Simulation summary

With transition-state theory on rev-vdW-DF2//r2SCAN+rVV10, we obtain for the reaction O-Fe(iPr-amd)* + H2S → O-Fe(SH)* + HiPr-amd (co-reactant's ligand exchange; following O-H* + Fe(iPr-amd)2 → O-Fe(iPr-amd)* + HiPr-amd; the grafted Fe is bonded to one O and one OH of the surface; iPr-amd = N,N'-diisopropylacetamidinato) on hydroxylated α-cristobalite SiO2(101) with 4.9 single silanols per nm² (1.63 nm² cell) (remark: r2SCAN+rVV10 missed its lab check on barriers; the products lie above the transition state) a log10 of the rate of crossing the barrier in s⁻¹ (from the gas at 1 Torr, per free site, 300 °C) of 4.8, a log10 of the rate of crossing the barrier in s⁻¹ (from the gas at 1 Torr, per free site, 400 °C) of 4.5, a log10 of the rate constant of crossing the barrier in s⁻¹ (from the adsorbed state, 100 °C) of 9.4, a log10 of the rate constant of crossing the barrier in s⁻¹ (from the adsorbed state, 200 °C) of 10.0, a log10 of the rate constant of crossing the barrier in s⁻¹ (from the adsorbed state, 300 °C) of 10.4 and a log10 of the rate constant of crossing the barrier in s⁻¹ (from the adsorbed state, 400 °C) of 10.7.